We ran the RPA on formation and cohesion (on r²SCAN's orbitals) on Sc2AsSe (P63/mmc) (remark: from grey As) and found that its RPA formation energy is -1.68 eV atom⁻¹.
When Li2IrGa (F-43m) is calculated with the RPA on formation and cohesion (on r²SCAN's orbitals), the RPA formation energy is -0.40 eV atom⁻¹ and the RPA cohesive energy is 3.60 eV atom⁻¹.
We ran the RPA on formation and cohesion (on r²SCAN's orbitals) on MoZn7 (Fm-3m) and found that its RPA formation energy is -0.04 eV atom⁻¹ and its RPA cohesive energy is 1.80 eV atom⁻¹.
When WCo2B4 (Immm) is calculated with the RPA on formation and cohesion (on r²SCAN's orbitals) (remark: from ferromagnetic hcp Co), the RPA formation energy is -0.29 eV atom⁻¹.